First-principles data

Calculations on Zr2CSn MAX phase (P63/mmc) with PET-MAD-S 1.6 (machine-learned potential) yield a lowest optical-branch frequency at the BZ center (negative for an imaginary mode) of 49.21 cm⁻¹. Calculations on MoNbN₂ (P-6m2, No. 187) with MACE-MPA-0 (machine-learned potential) yield a lowest optical-branch frequency at the BZ center (negative for an imaginary mode) of 86.89 cm⁻¹. With PBE, we obtain for ordered Ga₀.₂₅Al₀.₇₅N (P-43m, No. 215) (-1% biaxial strain in the (001) plane) a lowest optical-branch frequency at the BZ center (negative for an imaginary mode) of 241.2 cm⁻¹ and a mean electronic dielectric constant ε_∞ of 4.889. With PET-OMAD-S (machine-learned potential), we obtain for Rh₆ScC₂S₂ (Pm, No. 6) a lowest optical-branch frequency at the BZ center (negative for an imaginary mode) of 18.91 cm⁻¹. Calculations on MoZrN₂ (P4/mmm, No. 123) with PBEsol yield a lowest optical-branch frequency at the BZ center (negative for an imaginary mode) of -117.8 cm⁻¹. Calculations on NbSiC2 (P63mc) with SevenNet-l3i5 (machine-learned potential) yield a lowest optical-branch frequency at the BZ center (negative for an imaginary mode) of 64.51 cm⁻¹. Calculations on cubic calcium fluoride (-0.75% uniaxial strain along [110]) with PBE yield a lowest optical-branch frequency at the BZ center (negative for an imaginary mode) of 239.5 cm⁻¹. With PBE, we obtain for Ga₂InScO₆ (P-3m1, No. 164) a lowest optical-branch frequency at the BZ center (negative for an imaginary mode) of 92.56 cm⁻¹. With r2SCAN, we obtain for In₂Ca₂O₅ (Pmm2, No. 25) a lowest optical-branch frequency at the BZ center (negative for an imaginary mode) of 81.42 cm⁻¹. Calculations on Cr2Tl (I4/mmm) (-3% biaxial strain in the (001) plane) with PBEsol yield a lowest optical-branch frequency at the BZ center (negative for an imaginary mode) of 111.1 cm⁻¹. Calculations on AlCu₂Co (P4/mmm, No. 123) with MACE-MPA-0 (machine-learned potential) yield a lowest optical-branch frequency at the BZ center (negative for an imaginary mode) of 154.5 cm⁻¹. With PBE, we obtain for ordered Mg₀.₅Cd₀.₂₅Zn₀.₂₅Se (Pm, No. 6) (-1% uniaxial strain along [100]) a lowest optical-branch frequency at the BZ center (negative for an imaginary mode) of 41.30 cm⁻¹. With MACE-MPA-0 (machine-learned potential), we obtain for MnVZr (Imma, No. 74) a lowest optical-branch frequency at the BZ center (negative for an imaginary mode) of 137.1 cm⁻¹. Calculations on pyrite-type CdS₂ (Pa-3, No. 205) with PBE yield a lowest optical-branch frequency at the BZ center (negative for an imaginary mode) of 48.30 cm⁻¹. With PBEsol, we obtain for a two-dimensional crystal of iron selenide (FeSe) (remark: doubtful) a lowest optical-branch frequency at the BZ center (negative for an imaginary mode) of 147.2 cm⁻¹. With PBEsol, we obtain for ordered Ge₀.₇₅Si₀.₂₅ (P-6m2, No. 187) (+1% uniaxial strain along [0001]) a lowest optical-branch frequency at the BZ center (negative for an imaginary mode) of 49.88 cm⁻¹. With PBE, we obtain for Be5Zn (P6/mmm) a lowest optical-branch frequency at the BZ center (negative for an imaginary mode) of -173.7 cm⁻¹. With SevenNet-l3i5 (machine-learned potential), we obtain for Ag₂KCl₃ (Immm, No. 71) (on the lattice of KNa2Cl3) a lowest optical-branch frequency at the BZ center (negative for an imaginary mode) of -89.95 cm⁻¹. With LDA, we obtain for In₆As₅N (P31m, No. 157) a lowest optical-branch frequency at the BZ center (negative for an imaginary mode) of 42.92 cm⁻¹. With LDA, we obtain for InAlGaScO₆ (R3, No. 146) a lowest optical-branch frequency at the BZ center (negative for an imaginary mode) of 153.4 cm⁻¹. With SevenNet-0+D3(BJ) (machine-learned potential), we obtain for Hf2ZrSe6 (P-3m1) (+1.6% biaxial strain in the (0001) plane, other dimensions held) a lowest optical-branch frequency at the BZ center (negative for an imaginary mode) of 19.00 cm⁻¹. Calculations on anti-Ruddlesden-Popper Ca₄Sb₂O (I4/mmm, No. 139) with LDA yield a lowest optical-branch frequency at the BZ center (negative for an imaginary mode) of 82.09 cm⁻¹. Calculations on TaTi2N3 (P-6m2) with MACE-MPA-0 (machine-learned potential) yield a lowest optical-branch frequency at the BZ center (negative for an imaginary mode) of 121.8 cm⁻¹. Calculations on In5BP6 (Cm) with GFN1-xTB (tight binding) yield a lowest optical-branch frequency at the BZ center (negative for an imaginary mode) of 48.64 cm⁻¹.